r2SCAN meta-GGA run on trigonal BiPdSbO6 [P312, trigonal], T = 300 K finished: κL,a = 7.7 W m⁻¹ K⁻¹, lattice contribution to the b-axis thermal conductivity = 7.7 W m⁻¹ K⁻¹, lattice thermal conductivity κl in the c direction = 5.9 W m⁻¹ K⁻¹
r2SCAN+U run on MnWO4 [P2/c], at 300 K finished: κL = 5.4 W m⁻¹ K⁻¹, isotopically pure lattice thermal conductivity = 5.5 W m⁻¹ K⁻¹, phonon thermal conductivity for a grain size of 100 nm = 4.1 W m⁻¹ K⁻¹, thermal diffusivity α (lattice only) = 2.0 mm²/s, isochoric heat capacity per unit volume = 2.68 MJ/(m³ K), heat-capacity-weighted relative anharmonic linewidth (% of phonon frequency) = 1.9
r2SCAN+rVV10 run on orthorhombic CrSbS3 [Pnma, orthorhombic], T = 600 K finished: κL,a = 1.1 W m⁻¹ K⁻¹, lattice contribution to the b-axis thermal conductivity = 4.0 W m⁻¹ K⁻¹, lattice thermal conductivity κl in the c direction = 0.90 W m⁻¹ K⁻¹
r2SCAN meta-GGA run on hexagonal Sc2(TeO3)3 [P6_3/m, hexagonal], T = 300 K finished: κL = 1.7 W m⁻¹ K⁻¹, isotopically pure lattice thermal conductivity = 1.8 W m⁻¹ K⁻¹, phonon thermal conductivity for a grain size of 100 nm = 1.4 W m⁻¹ K⁻¹, thermal diffusivity α (lattice only) = 0.92 mm²/s, isochoric heat capacity per unit volume = 1.89 MJ/(m³ K), heat-capacity-weighted relative anharmonic linewidth (% of phonon frequency) = 3.2
r2SCAN+rVV10 run on orthorhombic ordered Sr0.25Ca0.75Te [Cmmm, orthorhombic], T = 300 K finished: κL,a = 7.5 W m⁻¹ K⁻¹, lattice contribution to the b-axis thermal conductivity = 6.9 W m⁻¹ K⁻¹, lattice thermal conductivity κl in the c direction = 8.1 W m⁻¹ K⁻¹
r2SCAN meta-GGA run on monoclinic CuAl2O4 [Cm, monoclinic], T = 300 K finished: κL,a = 4.3 W m⁻¹ K⁻¹, lattice contribution to the b-axis thermal conductivity = 4.2 W m⁻¹ K⁻¹, lattice thermal conductivity κl in the c direction = 3.9 W m⁻¹ K⁻¹
r2SCAN+U run on triclinic CuMn2CrO6 [P1, triclinic], T = 600 K finished: κL = 5.6 W m⁻¹ K⁻¹, isotopically pure lattice thermal conductivity = 5.6 W m⁻¹ K⁻¹, phonon thermal conductivity for a grain size of 100 nm = 4.3 W m⁻¹ K⁻¹, thermal diffusivity α (lattice only) = 1.4 mm²/s, isochoric heat capacity per unit volume = 3.89 MJ/(m³ K), heat-capacity-weighted relative anharmonic linewidth (% of phonon frequency) = 2.6
r2SCAN meta-GGA run on cubic Zn2Ge3O8 [P4_332, cubic], T = 600 K finished: κL = 5.2 W m⁻¹ K⁻¹, isotopically pure lattice thermal conductivity = 5.2 W m⁻¹ K⁻¹, phonon thermal conductivity for a grain size of 100 nm = 3.1 W m⁻¹ K⁻¹, thermal diffusivity α (lattice only) = 1.5 mm²/s, isochoric heat capacity per unit volume = 3.53 MJ/(m³ K), heat-capacity-weighted relative anharmonic linewidth (% of phonon frequency) = 3.3
r2SCAN meta-GGA run on triclinic CaGe2O5 [P-1, triclinic], T = 600 K finished: κL,a = 3.8 W m⁻¹ K⁻¹, lattice contribution to the b-axis thermal conductivity = 3.9 W m⁻¹ K⁻¹, lattice thermal conductivity κl in the c direction = 3.8 W m⁻¹ K⁻¹
r2SCAN meta-GGA run on monoclinic SrB2S4 [P2_1/c, monoclinic], T = 600 K finished: κL,a = 0.96 W m⁻¹ K⁻¹, lattice contribution to the b-axis thermal conductivity = 1.3 W m⁻¹ K⁻¹, lattice thermal conductivity κl in the c direction = 1.6 W m⁻¹ K⁻¹
r2SCAN+rVV10 run on rhombohedral Ca4MgTe5 [R-3m, rhombohedral], T = 300 K finished: κL = 3.8 W m⁻¹ K⁻¹, isotopically pure lattice thermal conductivity = 3.9 W m⁻¹ K⁻¹, phonon thermal conductivity for a grain size of 100 nm = 2.7 W m⁻¹ K⁻¹, thermal diffusivity α (lattice only) = 2.9 mm²/s, isochoric heat capacity per unit volume = 1.30 MJ/(m³ K), heat-capacity-weighted relative anharmonic linewidth (% of phonon frequency) = 2.6
r2SCAN meta-GGA run on BaLa2Ta2N6 [I4/mmm], at 600 K finished: κL = 2.8 W m⁻¹ K⁻¹, isotopically pure lattice thermal conductivity = 2.8 W m⁻¹ K⁻¹, phonon thermal conductivity for a grain size of 100 nm = 2.5 W m⁻¹ K⁻¹, thermal diffusivity α (lattice only) = 1.2 mm²/s, isochoric heat capacity per unit volume = 2.41 MJ/(m³ K), heat-capacity-weighted relative anharmonic linewidth (% of phonon frequency) = 6.4